1. GeO4Sn in I-4, tetragonal: DFT (r2SCAN) formation energy per atom -1.61 eV per atom
2. Ag2InF5 in Cmcm: r2SCAN+D4 (remark: doubtful: it includes the strain energy of another functional's geometry) formation energy per atom -1.95 eV per atom